First-principles data

According to ωB97M-V/SMD//B3LYP-D4, the first intermediate in the aqueous cleavage of the Si-Ge bond of SiF3-GeH3 (a cluster model of SiGe) by F⁻ (3 further explicit waters, etchant at 1 mol/L, associative path; at this point: adduct) has a WBI of the Si–Ge bond to the leaving group of 0.88, a central Si atomic charge (IAO) of 1.72 e and a net atomic charge of the leaving Ge from IAO population analysis of 0.10 e.

According to rev-vdW-DF2, Ru(10-15) with adsorbed cyclo-CH2CH2CH2CHCHCH has a total net Bader charge summed over the adsorbate atoms of -0.26 e, a ΔΦ (after minus before adsorption) at one adsorbate per 1.35 nm² of -0.47 eV and an ω_max of the adsorbate (harmonic) of 3057 1/cm.

At the DD-r2SCAN level, a Re-on-Ga substitution in monoclinic IGZO (InGaZnO4) (No. 10) (cation-ordered cell, M = 2 μB at charge +2, M = 3 μB at charge +1) (remark: from an extrapolated curve; such barriers missed their lab check, and real ones can be far lower) shows a classical electron trapping barrier from configuration-coordinate potential energy curves, defect charge +2 before capture of 0.07 eV, a Marcus barrier for electron capture in charge state +2 of 0.07 eV, a hole capture barrier E_b (classical, CCD, initial charge state q = +1) of 0.62 eV and an activation barrier for capture of a hole at charge +1, Marcus model of 0.55 eV.

At the HSE06 level, Bi on Ti's site in anatase TiO2 (I41/amd) (in its lowest form at each charge) (remark: an unsure charge correction; not checked against measurements) shows a CTL (+1/-1) referenced to the valence band edge, cell volume changed hydrostatically by +1.5% of 2.603 eV, a (+1/-1) charge transition level above the VBM at +2% biaxial strain in the (001) plane of 2.567 eV and a thermodynamic transition level ε(+1/-1) relative to the valence band maximum, uniaxial stress along [100] giving +1% strain of 2.664 eV.

At the r2SCAN+rVV10 level, the etch step *WBr2 + *Br → WBr3(g) (the W is an adatom, and takes Br from the terrace) on W(110) with 3.5×10¹⁴ Br/cm² on its terrace (1.13 nm² surface cell) shows a r(W-Br) at the TS, bond formed of 2.67 Å, a W-Br interatomic distance at the saddle point, shorter of two bonds the reaction breaks of 3.97 Å, a W-Br distance at the transition state, a bond that the reaction breaks, longer of two of 5.22 Å and a lower limit of the imaginary vibrational frequency at the transition state of 65 1/cm.

According to B2GP-PLYP-D3(BJ)//ωB97X-D3(BJ), electron-impact ion-pair formation from gas-phase CF2ClBr giving CF2Cl⁺ and Br⁻ (remark: not checked against measurements) has a thermochemical threshold at 0 K of 7.92 eV.

According to r2SCAN, Mg on In's site with added H near the interface of amorphous HfO2 on amorphous In2O3 (3.0 Å into the amorphous In2O3 from interface 1) (remark: one site in one model; a metastable level in HSE06; the glass itself may hold the carrier; the same calculation in HSE06 missed its lab check) has an E_t − E_v (+1/0), a-In2O3 of 0.17 eV.

According to transition-state theory on optB88-vdW//r2SCAN+rVV10, the reaction O-H* + TiCl4 → O-TiCl3* + HCl at a full inhibitor layer of bis(dimethylamino)dimethylsilane (bound by SiMe2(NMe2)2 + H* → SiC4H12N* + C2H7N; 2.1 per nm²) on amorphous SiO2 film surface with an areal OH density of 4.1/nm² (supercell area 1.45 nm², p_gas = 10 Pa) (remark: not checked against measurements; one patch of a glass that a learned potential made; the slab has a lower form; with estimated vibrations) has a log₁₀ of the net reaction rate per surface site (s⁻¹) at 150 °C, side reactions ignored of 0.9, a log₁₀ of the net reaction rate per surface site (s⁻¹) at 250 °C, side reactions ignored of 0.7 and a log₁₀ of the net reaction rate per surface site (s⁻¹) at 350 °C, side reactions ignored of 0.5.

At the rev-vdW-DF2//r2SCAN+rVV10 level, the reaction SiH4(g) + Cl* → H* + SiH3Cl(g) (exchange with a surface group; the two bonds swap partners) at a surface Si atom on Cl-covered Si(111) (1.15 nm² cell) (remark: not checked against measurements) shows an E_ads of the unreacted molecule (negative = bound) of -0.14 eV, a reaction energy from separated reactants to separated products of -0.02 eV, a pre-desorption reaction energy, from separated reactants to adsorbed products of -0.25 eV and an energy of desorption of the gaseous product of 0.23 eV.

According to HSE06-D3(BJ)//r2SCAN+rVV10, butyltrihydroxysilane adsorbed on amorphous HfO2 film surface with an areal OH density of 6.7/nm² (1.19 nm² supercell) (remark: not checked against measurements; one patch of a glass that a learned potential made) has a molecular ΔE_ads (negative for binding) of -2.01 eV.

According to rev-vdW-DF2, TiN(111) with a full layer of O in place of the next N layer, with adsorbed RuO4 (associative (non-dissociative) adsorption at 1.08 nm⁻²) (remark: not checked against measurements; an idealized termination; a bond of the surface opens) has an adsorbate binding energy E_b (more negative = stronger binding) of -2.44 eV.

According to HSE06, a N interstitial defect in β-silicon carbide (3C polytype, charge +2, spin 1/2, about C2v symmetry, nucleus: Si with 4 C at 1.86 to 1.89 Å, 5.3 Å from the atom with the most spin, mean of 4 alike) has a Voronoi spin population of the atom of 0.005 electrons, a s-orbital spin population in the atom's PAW sphere of 0.001 electrons, a net p-electron spin within the atom's projector augmented-wave sphere of 0.002 electrons and a d-orbital spin population in the atom's PAW sphere of 0.001 electrons.

According to B2GP-PLYP-D3(BJ)//ωB97X-D3(BJ), the gas-phase dissociative ionization e⁻ + AlMe3(PH3) → AlMe3⁺ + PH3 + 2 e⁻ (remark: not checked against measurements) has a thermochemical threshold at 0 K of 9.29 eV.

At the RPBE//r2SCAN+rVV10 level, the reaction CCTBA → CO* + C11H10Co2O5* (dissociative adsorption) on bare α-Al2O3(0001) (1.37 nm² cell) (remark: not checked against measurements) shows a reaction energy ΔE, separated reactants → product of 2.52 eV and a reaction energy for the lowest-energy site found, from separated reactants to product of 1.40 eV.

According to r2SCAN-D4//ωB97X-D3(BJ), gaseous Rh(CO)(NH3) (name: ammine(carbonyl)rhodium) (remark: not checked against measurements; a ground state's spin is unsure) has an adiabatic ionization potential of 6.98 eV.

According to PBE0-D3(BJ), gaseous CdF2 has a dipole moment μ of 0.01 D, a HOMO level of -10.13 eV, a computed H-L gap of 7.75 eV, a zero point energy of 8.8 kJ mol⁻¹, a standard entropy S° at 298 K of 263 J/(mol K) and an ω of the strongest IR band (harmonic) of 652 1/cm.

At the B3LYP-D4/C-PCM level, H2SO4-mediated Al–N bond scission in the AlN model cluster Al(OH)2(H2O)-NHAl(OH)2(H2O) in water (1 M pre-complexed etchant, +3 explicit H2O, new metal-ligand bond forms first) (remark: this method missed its lab check; the metal has fewer neighbors than in many solids, so may react far more easily than its film; the metal may hold too few waters; ωB97M-V's barriers on metals are below measured ones; forms with a further bridge, which can be much lower, were left out) shows a ΔG at 25 °C from the lower to the upper of the two points defining the ωB97M-V barrier of 72.7 kJ mol⁻¹.

According to harmonic transition-state theory on rev-vdW-DF2, SiH(a) → H(a) + Si(a) on the Mo(110) surface predosed with oxygen to a coverage of 10.7 atoms/nm² (surface cell area 1.12 nm²) (remark: this method missed its lab check on clean surfaces' barriers; the layer has a lower arrangement that the search missed; the barrier may be far too high, as the path may not begin at the reactant's lowest pose; the layer rearranges into a higher form than its reference, and a lower one may exist; the saddle is mainly another motion than the bond's breaking) has a log10 k_fwd (s⁻¹) at 200 °C of 7.8, a log10 k_fwd (s⁻¹) at 300 °C of 8.7 and a log10 k_fwd (s⁻¹) at 400 °C of 9.4.

At the LAK on r2SCAN geometries level, a Ga atom (bonded to 4 O at 1.82 to 1.86 Å) in amorphous In-Ga-Zn-O (In:Ga:Zn = 2:1:1) (pristine, quenched model 1) (remark: such values missed their lab check; a learned potential made the glass) shows a ⁷¹Ga NMR quadrupolar coupling parameter C_Q of -15.0 MHz.

At the PW6B95-D3(BJ)//ωB97X-D3(BJ) level, the bimolecular gas-phase exchange WO2Cl2 + Zn(C2H5)2 → WO2(C2H5)Cl + Zn(C2H5)Cl (remark: not checked against measurements) shows a ΔH‡(298 K) relative to separated reactants on the singlet surface of -8.7 kJ mol⁻¹.

According to r2SCAN, substitutional Mo (Si site) at the (110) twin boundary of NiSi in the MnP structure (with 1.47 solute atoms per square nanometre) has a shortest Mo–Si interatomic distance of 2.38 Å, a shortest Mo–Ni interatomic distance of 2.46 Å, a Bader partial charge on the Mo solute of 0.59 e and an expansion normal to the boundary relative to the clean boundary of 0.06 Å.

According to r2SCAN, interstitial O in wurtzite AlN (P63mc) (charge -2, atom: O with 3 Al at 1.79 Å, part of the defect) has an O Bader charge q (ground state) of -1.71 e.

At the r2SCAN+rVV10 level, N2H4 adsorbed on hydroxylated monoclinic ZrO2(-111), with 4.5 bridging OH per nm² (coverage 0.75 per nm², intact) shows a q_ads (Bader, net) of 0.05 e and a VL shift upon adsorption of -0.42 eV.

According to r2SCAN, an In atom (neighbours O at 2.09, 2.12, 2.13, 2.21, 2.23 and 2.46 Å; nearest metal Zn at 2.88 Å; 5.36 Å from the defect) at an O vacancy holding one H (charge 0; as H on metal; the missing O was bonded to 2 In and 1 Ga; nearest metals Ga at 1.6 Å, In at 1.8 Å, In at 3.2 Å, Ga at 3.2 Å and Zn at 3.5 Å) in amorphous In-Ga-Zn oxide (In:Ga:Zn = 2:1:2) (remark: not checked against measurements; a learned potential made the glass; this method's Ga and In couplings were 30 to 70% too small in two measured radicals; the isotropic part lacks core polarization; this form is never the stable one in HSE06) has an isotropic hyperfine constant A_iso of ¹¹⁵In of 68.8 MHz, a principal value of A(¹¹⁵In) with the smallest magnitude of 67.4 MHz, a principal hyperfine parameter A_ii of ¹¹⁵In (second largest in magnitude) of 67.5 MHz and a ¹¹⁵In hyperfine coupling tensor principal component (largest in magnitude) of 71.7 MHz.

According to PBEsol, cubic YPb3 (No. 221) (crystal structure from r2SCAN) has a ballistic-limit conductance per cross-sectional area, current crossing the (001) plane of 0.748 ×10¹⁵ S/m², a ballistic-limit conductance per cross-sectional area, current crossing the (110) plane of 0.723 ×10¹⁵ S/m² and a ballistic-limit conductance per cross-sectional area, current crossing the (111) plane of 0.716 ×10¹⁵ S/m².

At the r2SCAN on r2SCAN+rVV10 geometries level, a surface Cu atom (bonded to 9 Cu, and to Al of the adsorbate; 0.1 Å below the adsorbate-free surface's top heavy atom) beside intact adsorbed AlF3 on pristine Cu(111) (at a coverage of 1.14/nm²) shows a ground-state q_Bader(Cu) of -0.41 e and a Bader atomic charge q(Cu) in the core-hole final state, hole charge counted of 0.03 e.

At the r2SCAN-D4//ωB97X-D3(BJ) level, the gas-phase dissociation AlHMe → AlMe + H (remark: not checked against measurements) shows a bond dissociation energy (BDE) at 0 K of 2.20 eV.

According to CCSD(T)//ωB97X-D3(BJ), the gas-phase ligand-exchange pathway from SiH3N(CH3)2 + Al(CH3)3 to SiH2(CH3)(N(CH3)2) + AlH(CH3)2 (remark: not checked against measurements) has an enthalpy of reaction at 298 K of -2.5 kJ mol⁻¹.

According to LAK on r2SCAN geometries, an O atom (neighbours Zn at 1.99 Å (which has 4 O), Zn at 2.04 Å (5 O), Zn at 2.05 Å (5 O), In at 2.14 Å (5 O); 3.56 Å from the defect) at an O vacancy (charge 0; the missing O was bonded to 2 In and 2 Zn; nearest metals In at 1.7 Å, Zn at 2.3 Å, In at 2.5 Å, Zn at 2.6 Å and Zn at 3.1 Å) in amorphous In-Zn mixed oxide with a molar In-to-Zn ratio of 1:3 (remark: such values missed their lab check; a learned potential made the glass; it may ionize in a larger cell; includes a lasting rearrangement of the glass) has a C_Q (e²qQ/h) of ¹⁷O of 1.83 MHz and an electric-field-gradient (EFG) asymmetry η of 0.51.

At the r2SCAN+rVV10 level, one Ta atom on free-standing pristine monolayer 1T-HfS2 (at the transition state for passing through) (remark: the spin state depends on the k-mesh) shows a Hirshfeld-partitioned spin magnetization on Ta of 0.01 Bohr magnetons and a total magnetisation of 1 Bohr magnetons.

At the rev-vdW-DF2 level, Ag3 cluster adsorbed on clean MgO(100) (non-reacted adsorption configuration) (remark: the same calculation in r2SCAN+rVV10 missed its lab check; the flat form isn't level) shows an energy of the heaped or upright form less the flat-lying form of -0.11 eV.

According to B2GP-PLYP-D3(BJ)//ωB97X-D3(BJ), the gas-phase dissociative ionization e⁻ + SnH3(vinyl) → SnH2(vinyl)⁺ + H + 2 e⁻ (remark: not checked against measurements) has a thermochemical threshold at 0 K of 10.05 eV.